Relaxed structures from a DFT study of Ge on Al's site at the Sb core of the 30° Shockley partial in AlSb (F-43m)

They can include metastable forms and reference structures, such as a clean host or a free molecule. Learned potentials proposed many of the starting structures, and made any amorphous part.

The defect in the dipole's cell (Al287GeSb288, charge -1), relaxed in r2SCAN:
576
Lattice="23.3494 -21.4254 1.0394 22.1577 21.4254 -0.9375 0 0 17.4789" pbc="T T T"
Sb 13.618 10.244 -0.398
Sb 28.798 10.219 -0.253
Al 16.16 11.127 -0.264
Al 31.303 11.135 -0.344
Sb 18.735 6.675 -0.215
Sb 26.319 6.662 -0.186
Al 28.833 7.549 -0.248
Al 21.264 7.554 -0.182
Sb 21.234 10.229 -0.196
Al 23.76 11.112 -0.193
Sb 16.186 13.809 -0.237
Sb 23.759 13.786 -0.155
Al 18.726 14.693 -0.161
Al 26.279 14.673 -0.191
Al 26.393 3.991 -0.126
Sb 26.303 17.342 -0.109
Sb 18.791 17.37 -0.068
Al 16.509 0.445 0.026
Al 21.329 18.274 -0.042
Sb 14.027 -0.488 0.082
Al 29.271 -3.124 0.249
Al 14.121 -3.166 0.254
Sb 31.916 -7.57 0.425
Sb 11.682 -4.21 0.444
Sb 34.467 -3.913 0.413
Al 11.677 -6.846 0.46
Al 34.447 -6.617 0.523
Sb 9.137 -7.639 0.626
Al 6.646 -3.159 0.697
Al 37.029 -3.066 0.906
Sb 6.908 -0.542 1.023
Al 4.426 0.398 1.082
Sb 44.88 -0.47 1.167
Al 42.391 0.448 1.23
Sb 37.199 -0.406 1.362
Sb 4.656 3.074 1.362
Al 7.249 3.829 1.517
Al 37.585 4.08 1.611
Sb 7.29 6.559 1.582
Sb 37.626 6.742 1.646
Al 9.81 7.528 1.718
Sb 12.435 3.07 1.845
Sb 35.079 3.255 1.803
Al 32.594 7.614 1.794
Sb 32.576 10.272 1.816
Al 12.35 11.167 1.761
Sb 14.919 6.675 1.869
Sb 30.101 6.673 1.93
Sb 17.437 10.242 1.933
Al 27.537 11.102 1.941
Sb 10.235 -0.672 1.988
Al 14.969 3.992 1.951
Al 30.165 3.997 1.997
Sb 22.535 6.666 2.01
Al 25.055 7.549 1.999
Al 17.455 7.562 1.956
Sb 25.019 10.22 1.988
Al 19.971 11.124 1.987
Sb 19.983 13.802 2.026
Sb 27.522 13.769 1.977
Al 22.512 14.691 2.041
Sb 32.744 -0.457 2.112
Sb 20.086 3.111 2.059
Sb 27.659 3.101 2.063
Al 22.607 3.993 2.073
Sb 22.561 17.367 2.133
Al 25.086 18.27 2.101
Sb 17.75 -0.456 2.231
Sb 25.303 -0.467 2.213
Al 12.691 0.416 2.201
Al 20.25 0.442 2.211
Al 27.814 0.428 2.175
Sb 20.41 -18.298 2.396
Al 22.935 -17.398 2.368
Sb 23.002 -14.72 2.446
Al 22.994 -6.694 2.442
Sb 15.38 -4.036 2.442
Sb 22.931 -4.021 2.363
Al 17.878 -3.129 2.368
Al 25.453 -3.138 2.374
Al 17.98 -13.806 2.499
Al 25.533 -13.833 2.466
Sb 25.556 -11.155 2.488
Sb 17.982 -11.136 2.519
Al 20.5 -10.251 2.477
Al 28.093 -10.28 2.55
Sb 20.474 -7.578 2.451
Sb 28.08 -7.599 2.505
Al 15.428 -6.709 2.512
Sb 30.567 -4.018 2.477
Al 33.093 -3.08 2.528
Al 12.946 -10.303 2.639
Sb 12.935 -7.648 2.646
Al 30.61 -6.695 2.583
Al 10.355 -3.297 2.569
Al 35.058 0.716 2.612
Sb 33.173 -11.195 2.698
Sb 35.719 -7.56 2.739
Al 7.873 -6.769 2.831
Sb 7.848 -4.113 2.868
Al 38.269 -6.702 2.977
Sb 38.327 -4.023 3.066
Al 40.891 -3.145 3.166
Sb 3.072 -0.472 3.202
Al 0.588 0.455 3.281
Sb 41.152 -0.475 3.399
Al 38.656 0.399 3.501
Sb 38.81 3.1 3.745
Sb 8.641 3.019 3.808
Sb 11.112 6.655 3.935
Al 36.373 7.619 3.851
Al 11.172 3.966 4.007
Al 33.876 4.178 3.998
Sb 33.837 6.816 3.986
Al 13.643 7.576 4.034
Sb 13.63 10.266 3.973
Al 31.315 11.135 4.022
Al 28.84 7.562 4.12
Sb 28.804 10.232 4.116
Al 16.168 11.146 4.107
Sb 16.184 13.828 4.137
Ge 9.066 0.346 4.239
Sb 16.274 3.118 4.172
Sb 31.433 3.103 4.169
Al 18.804 4.003 4.226
Al 26.392 3.991 4.242
Sb 18.738 6.678 4.156
Sb 26.326 6.665 4.182
Al 21.267 7.559 4.189
Sb 21.24 10.234 4.174
Al 23.765 11.121 4.177
Sb 23.77 13.797 4.215
Al 18.725 14.702 4.214
Al 26.292 14.687 4.177
Al 31.524 0.407 4.322
Sb 23.88 3.102 4.269
Sb 18.779 17.378 4.314
Sb 26.327 17.365 4.258
Al 21.317 18.281 4.333
Sb 13.945 -0.467 4.423
Sb 21.525 -0.456 4.403
Sb 29.024 -0.466 4.405
Al 16.451 0.448 4.376
Al 24.033 0.431 4.387
Sb 24.184 -18.295 4.547
Al 21.657 -3.128 4.536
Al 19.154 -17.401 4.596
Al 26.73 -17.4 4.564
Al 21.741 -13.827 4.637
Sb 24.264 -7.588 4.638
Al 19.209 -6.69 4.635
Sb 19.146 -4.018 4.56
Sb 26.734 -4.033 4.584
Al 14.1 -3.14 4.61
Al 29.259 -3.129 4.626
Sb 19.222 -14.721 4.668
Sb 26.798 -14.722 4.651
Al 29.349 -13.867 4.746
Sb 29.376 -11.174 4.744
Sb 21.758 -11.15 4.661
Al 16.723 -10.25 4.713
Al 24.283 -10.264 4.667
Sb 16.697 -7.581 4.692
Al 26.794 -6.708 4.672
Sb 14.215 -11.15 4.81
Sb 31.922 -7.566 4.792
Al 11.65 -6.741 4.814
Sb 11.616 -4.07 4.775
Sb 34.486 -3.911 4.777
Al 31.91 -10.263 4.858
Al 34.456 -6.617 4.889
Sb 9.14 -7.626 4.994
Al 6.69 -3.172 5.111
Al 35.117 0.716 5.227
Al 37.069 -3.1 5.255
Sb 6.807 -0.483 5.402
Al 4.34 0.506 5.356
Sb 44.835 -0.462 5.557
Al 42.335 0.446 5.635
Sb 37.431 -0.474 5.712
Sb 4.66 3.153 5.709
Al 7.241 3.989 5.893
Al 37.612 4.083 5.948
Sb 7.271 6.676 5.909
Sb 37.636 6.744 6.013
Sb 35.123 3.232 6.126
Al 9.818 7.55 6.09
Al 12.355 11.177 6.134
Sb 12.484 3.117 6.246
Sb 14.934 6.699 6.246
Al 32.589 7.63 6.197
Sb 32.574 10.287 6.2
Al 15.007 4.024 6.341
Al 30.155 4.005 6.335
Sb 30.097 6.681 6.3
Al 17.468 7.577 6.329
Sb 17.445 10.253 6.301
Al 27.544 11.118 6.312
Sb 27.534 13.789 6.349
Sb 20.088 3.114 6.43
Sb 27.651 3.103 6.433
Al 22.609 3.995 6.444
Sb 22.54 6.669 6.38
Al 25.06 7.555 6.367
Sb 25.025 10.229 6.357
Al 19.979 11.131 6.357
Sb 19.992 13.806 6.392
Al 22.52 14.698 6.409
Sb 32.962 -0.396 6.466
Sb 22.573 17.375 6.496
Al 25.098 18.285 6.466
Sb 10.297 -0.469 6.64
Sb 25.272 -0.469 6.6
Sb 17.736 -0.45 6.573
Al 20.242 0.442 6.566
Al 27.772 0.43 6.574
Al 12.769 0.48 6.617
Al 22.922 -17.395 6.739
Sb 22.925 -4.021 6.738
Al 17.867 -3.122 6.729
Al 25.446 -3.139 6.747
Sb 20.395 -18.299 6.768
Sb 22.999 -14.718 6.816
Al 25.53 -13.828 6.835
Al 20.501 -10.249 6.849
Sb 20.472 -7.576 6.825
Al 22.992 -6.695 6.815
Sb 15.365 -4.024 6.797
Sb 30.593 -3.995 6.841
Al 17.987 -13.802 6.866
Sb 17.984 -11.132 6.891
Sb 25.558 -11.149 6.856
Al 28.096 -10.271 6.913
Sb 28.09 -7.587 6.871
Al 15.423 -6.696 6.873
Al 30.623 -6.678 6.95
Al 33.125 -3.045 6.885
Al 12.939 -10.273 6.997
Sb 12.921 -7.611 6.982
Al 10.355 -3.162 6.957
Sb 33.179 -11.178 7.07
Sb 35.719 -7.551 7.113
Al 7.887 -6.739 7.201
Sb 7.88 -4.074 7.282
Al 38.266 -6.695 7.359
Sb 38.311 -4.013 7.464
Al 40.872 -3.133 7.549
Sb 3.12 -0.454 7.543
Al 0.625 0.454 7.628
Al 8.065 0.437 7.722
Sb 41.063 -0.456 7.817
Al 38.558 0.476 7.958
Sb 8.5 3.082 8.082
Sb 38.793 3.15 8.129
Al 36.371 7.618 8.215
Al 33.875 4.054 8.34
Sb 11.086 6.62 8.307
Sb 33.863 6.725 8.342
Sb 13.623 10.254 8.344
Al 11.093 3.914 8.368
Al 13.62 7.559 8.406
Al 31.307 11.158 8.391
Sb 31.398 3.13 8.527
Sb 18.744 6.684 8.528
Al 28.836 7.559 8.492
Sb 21.242 10.237 8.545
Sb 28.804 10.232 8.485
Al 16.165 11.134 8.476
Al 23.767 11.123 8.548
Sb 16.19 13.815 8.503
Al 26.287 14.693 8.548
Al 31.608 0.467 8.609
Sb 16.291 3.12 8.553
Sb 23.879 3.101 8.642
Al 18.812 4.009 8.602
Al 26.392 3.994 8.614
Sb 26.321 6.668 8.554
Al 21.271 7.562 8.56
Sb 23.768 13.798 8.586
Al 18.73 14.698 8.58
Sb 26.317 17.368 8.632
Sb 29.099 -0.457 8.739
Al 16.485 0.448 8.75
Sb 18.794 17.374 8.673
Al 21.333 18.279 8.7
Sb 14 -0.457 8.822
Sb 21.49 -0.457 8.779
Al 24.002 0.428 8.768
Sb 24.185 -18.294 8.909
Al 26.724 -17.388 8.939
Sb 19.127 -4.013 8.928
Sb 26.744 -4.025 8.95
Al 21.642 -3.128 8.907
Al 19.155 -17.394 8.973
Sb 19.222 -14.715 9.04
Sb 26.798 -14.712 9.021
Al 21.743 -13.824 9.009
Sb 21.762 -11.147 9.031
Al 24.288 -10.261 9.037
Sb 24.27 -7.584 9.007
Al 19.197 -6.687 9.005
Al 26.8 -6.702 9.039
Al 14.097 -3.132 8.975
Al 29.272 -3.123 8.988
Al 29.343 -13.84 9.118
Sb 29.372 -11.154 9.116
Al 16.714 -10.249 9.082
Sb 16.682 -7.577 9.061
Sb 11.618 -4.066 9.136
Sb 14.199 -11.138 9.174
Al 31.909 -10.255 9.228
Sb 31.919 -7.56 9.164
Al 11.659 -6.725 9.168
Sb 34.47 -3.908 9.152
Al 34.451 -6.612 9.263
Sb 9.147 -7.611 9.36
Al 6.669 -3.143 9.514
Al 37.032 -3.064 9.646
Sb 6.734 -0.472 9.813
Al 4.284 0.472 9.79
Sb 44.893 -0.465 9.912
Al 42.399 0.447 9.972
Sb 37.206 -0.405 10.105
Sb 4.624 3.134 10.085
Al 7.195 3.999 10.229
Sb 7.253 6.683 10.28
Al 37.588 4.081 10.35
Sb 37.629 6.744 10.384
Sb 35.082 3.257 10.541
Al 9.805 7.547 10.456
Al 32.596 7.62 10.528
Sb 32.577 10.28 10.547
Al 12.353 11.175 10.504
Sb 12.447 3.06 10.596
Sb 14.921 6.68 10.613
Sb 10.296 -0.596 10.681
Al 14.965 3.999 10.699
Al 30.165 4 10.735
Sb 30.103 6.677 10.667
Al 17.455 7.567 10.698
Al 25.057 7.554 10.74
Sb 17.439 10.245 10.673
Sb 25.023 10.226 10.728
Al 19.972 11.128 10.727
Al 27.541 11.116 10.679
Sb 27.533 13.785 10.714
Sb 20.086 3.111 10.805
Sb 27.66 3.102 10.802
Al 22.606 3.993 10.816
Sb 22.537 6.667 10.752
Sb 19.986 13.805 10.766
Al 22.515 14.695 10.782
Al 25.092 18.279 10.846
Sb 32.747 -0.455 10.851
Al 27.812 0.429 10.914
Sb 22.567 17.371 10.875
Sb 25.3 -0.468 10.952
Sb 17.71 -0.448 10.978
Al 12.674 0.401 10.984
Al 20.221 0.439 10.954
Sb 20.409 -18.298 11.134
Al 22.931 -17.395 11.107
Sb 22.927 -4.021 11.102
Al 17.855 -3.12 11.106
Al 25.451 -3.14 11.115
Sb 23.003 -14.718 11.185
Al 17.983 -13.804 11.239
Al 25.532 -13.828 11.21
Sb 25.556 -11.151 11.229
Al 20.502 -10.25 11.217
Sb 20.473 -7.577 11.189
Sb 28.08 -7.59 11.244
Al 15.413 -6.689 11.248
Al 22.994 -6.695 11.183
Sb 15.351 -4.017 11.174
Sb 30.569 -4.014 11.216
Sb 17.983 -11.133 11.257
Al 28.089 -10.268 11.288
Al 30.612 -6.691 11.324
Al 10.375 -3.128 11.338
Al 33.095 -3.078 11.268
Sb 33.176 -11.18 11.438
Al 12.932 -10.251 11.368
Sb 12.903 -7.58 11.365
Al 35.062 0.717 11.35
Sb 35.723 -7.553 11.48
Al 7.887 -6.748 11.566
Sb 7.907 -4.095 11.636
Al 38.272 -6.699 11.718
Sb 38.33 -4.02 11.807
Al 40.894 -3.143 11.907
Al 8.233 0.422 11.922
Sb 3.078 -0.463 11.977
Al 0.591 0.452 12.043
Sb 41.163 -0.474 12.145
Al 38.665 0.399 12.244
Sb 8.499 3.076 12.4
Sb 38.814 3.101 12.484
Al 36.369 7.63 12.58
Al 11.075 3.914 12.701
Al 33.877 4.18 12.735
Sb 11.084 6.619 12.669
Sb 33.836 6.819 12.722
Sb 13.62 10.25 12.713
Al 13.617 7.554 12.771
Al 16.159 11.137 12.847
Al 31.319 11.128 12.756
Sb 16.265 3.107 12.915
Sb 31.434 3.105 12.907
Sb 18.733 6.673 12.896
Sb 26.326 6.664 12.921
Al 21.262 7.555 12.929
Al 28.84 7.562 12.857
Sb 21.238 10.231 12.913
Sb 28.805 10.231 12.853
Al 23.763 11.119 12.916
Sb 16.181 13.821 12.877
Al 26.293 14.687 12.916
Sb 23.881 3.099 13.009
Al 18.794 3.997 12.97
Al 26.392 3.99 12.981
Sb 23.771 13.795 12.954
Al 18.722 14.699 12.954
Sb 26.337 17.361 13
Sb 21.516 -0.458 13.138
Sb 29.025 -0.466 13.142
Al 24.026 0.427 13.124
Al 31.525 0.408 13.06
Sb 18.779 17.376 13.055
Al 21.318 18.279 13.075
Sb 13.91 -0.476 13.22
Al 16.417 0.438 13.151
Sb 24.174 -18.295 13.288
Al 19.159 -17.402 13.338
Al 26.715 -17.398 13.316
Sb 19.136 -4.016 13.292
Sb 26.735 -4.037 13.324
Al 21.649 -3.129 13.273
Sb 19.226 -14.721 13.408
Sb 26.794 -14.72 13.398
Al 21.747 -13.83 13.38
Sb 21.761 -11.151 13.401
Al 24.287 -10.267 13.412
Al 16.72 -10.246 13.448
Sb 16.689 -7.576 13.423
Sb 24.266 -7.59 13.379
Al 19.203 -6.688 13.371
Al 26.797 -6.713 13.419
Al 14.09 -3.141 13.368
Al 29.259 -3.129 13.366
Al 29.335 -13.836 13.491
Sb 29.37 -11.152 13.49
Sb 14.208 -11.135 13.529
Sb 31.922 -7.561 13.533
Sb 11.593 -4.027 13.543
Sb 34.487 -3.909 13.517
Al 31.91 -10.257 13.599
Al 11.639 -6.701 13.568
Al 34.456 -6.614 13.63
Sb 9.146 -7.639 13.722
Al 6.704 -3.175 13.858
Al 37.07 -3.099 13.995
Sb 6.898 -0.498 14.038
Al 35.117 0.717 13.966
Al 4.409 0.44 14.147
Sb 44.847 -0.466 14.319
Al 42.345 0.446 14.386
Sb 4.645 3.114 14.447
Sb 37.431 -0.472 14.45
Al 7.204 3.992 14.564
Sb 7.26 6.673 14.642
Al 37.612 4.085 14.683
Sb 37.634 6.747 14.742
Al 9.807 7.542 14.82
Sb 35.123 3.234 14.864
Al 32.588 7.626 14.936
Sb 32.573 10.281 14.938
Al 12.35 11.172 14.872
Sb 12.406 3.045 14.957
Sb 14.907 6.661 14.981
Sb 30.096 6.678 15.037
Sb 17.433 10.234 15.039
Al 27.537 11.101 15.05
Al 14.945 3.975 15.064
Al 30.155 4.003 15.073
Sb 22.535 6.663 15.119
Al 25.056 7.547 15.105
Al 17.445 7.554 15.066
Sb 25.018 10.218 15.096
Al 19.968 11.119 15.095
Sb 19.987 13.796 15.131
Sb 27.522 13.767 15.088
Al 22.515 14.69 15.147
Sb 32.962 -0.396 15.205
Sb 20.086 3.108 15.169
Sb 27.652 3.101 15.172
Al 22.607 3.99 15.183
Sb 22.571 17.367 15.235
Al 25.098 18.273 15.204
Sb 17.741 -0.458 15.322
Sb 25.274 -0.471 15.335
Al 20.245 0.438 15.309
Al 27.773 0.428 15.311
Al 12.644 0.4 15.418
Sb 20.4 -18.299 15.513
Al 22.929 -17.4 15.489
Sb 15.372 -4.037 15.54
Sb 22.924 -4.023 15.472
Al 17.87 -3.13 15.472
Al 25.446 -3.141 15.485
Sb 23.004 -14.722 15.562
Al 17.986 -13.802 15.602
Al 25.538 -13.837 15.59
Sb 25.561 -11.157 15.604
Sb 17.982 -11.132 15.625
Al 20.5 -10.251 15.586
Sb 20.47 -7.578 15.559
Sb 28.092 -7.597 15.621
Al 15.424 -6.708 15.616
Al 22.991 -6.696 15.553
Sb 30.592 -3.996 15.581
Al 33.124 -3.045 15.625
Al 12.94 -10.286 15.729
Al 28.1 -10.284 15.675
Sb 12.923 -7.628 15.711
Al 30.622 -6.681 15.692
Sb 33.175 -11.185 15.808
Al 10.378 -3.285 15.823
Sb 35.717 -7.556 15.853
Al 7.882 -6.794 15.929
Sb 7.88 -4.148 16.008
Al 38.264 -6.698 16.098
Sb 38.309 -4.016 16.203
Al 40.869 -3.135 16.288
Sb 10.36 -0.674 16.347
Sb 3.159 -0.475 16.327
Al 7.976 0.428 16.315
Al 0.658 0.444 16.39
Sb 41.056 -0.457 16.556
Al 38.553 0.478 16.696
Sb 8.482 3.053 16.752
Sb 38.791 3.153 16.867
Sb 11.077 6.61 17.038
Al 36.372 7.607 16.95
Al 11.066 3.904 17.078
Al 33.873 4.052 17.08
Sb 33.861 6.723 17.082
Al 13.612 7.548 17.14
Al 31.607 0.466 17.348
Sb 16.273 3.108 17.278
Sb 31.397 3.129 17.266
Al 18.8 4 17.334
Sb 23.88 3.099 17.38
Sb 21.505 -0.46 17.514
Sb 29.098 -0.458 17.478
Al 24.011 0.427 17.505
Al 21.65 -3.131 17.645
Sb 24.199 -18.302 17.658
Al 19.154 -17.394 17.714
Al 26.749 -17.423 17.691
Al 21.741 -13.825 17.749
Sb 24.269 -7.585 17.745
Al 19.201 -6.694 17.743
Sb 19.138 -4.021 17.666
Sb 26.743 -4.026 17.689
Sb 19.22 -14.715 17.779
Sb 26.809 -14.742 17.773
Sb 21.76 -11.147 17.77
Al 16.715 -10.258 17.82
Al 24.286 -10.261 17.778
Sb 16.688 -7.587 17.798
Al 26.8 -6.703 17.782
Al 29.365 -13.904 17.892
Sb 14.202 -11.152 17.906
Sb 29.38 -11.202 17.875
Al 31.907 -10.268 17.969
